Computed values

| compound | system | theory | remark | result |
|---|---|---|---|---|
| clean W(110) surface | MoO2Cl2 adsorbed on a full inhibitor layer of butanethiol (bound by BuSH → C4H9S* + ½ H2; 6.1 per nm²), simulation cell cross-section 1.48 nm² | transition-state theory on r²SCAN+rVV10 | not checked against measurements; it binds more strongly between the inhibitors; rates may be too high at low temperature; the adsorbed precursor is ionized, so this holds only at about one per cell; with estimated vibrations | Arrhenius activation energy for molecular desorption (400 °C) 0.60 eV; log10 of the attempt frequency for molecular desorption in s⁻¹ at 400 °C 16.4; log10 k_des (k_des in s⁻¹) for desorption of the intact molecule at 250 °C 10.6; log10 k_des (k_des in s⁻¹) for desorption of the intact molecule at 400 °C 11.9; log10 k_des (k_des in s⁻¹) for desorption of the intact molecule at 550 °C 12.7 |
| amorphous HfO₂ film surface with an areal OH density of 6.7/nm² | Hf(NO3)4 adsorbed on a full inhibitor layer of (dimethylamino)trimethylsilane (bound by SiMe3(NMe2) + H* → SiC3H9* + C2H7N; 2.5 per nm²), less one molecule per cell,, simulation cell cross-section 1.19 nm² | transition-state theory on optB88-vdW//r²SCAN+rVV10 | not checked against measurements; one patch of a glass that a learned potential made; with estimated vibrations | Arrhenius activation energy for molecular desorption (250 °C) 2.07 eV; log10 k_des (k_des in s⁻¹) for desorption of the intact molecule at 150 °C -3.2; log10 k_des (k_des in s⁻¹) for desorption of the intact molecule at 250 °C 1.6; log10 k_des (k_des in s⁻¹) for desorption of the intact molecule at 350 °C 4.8 |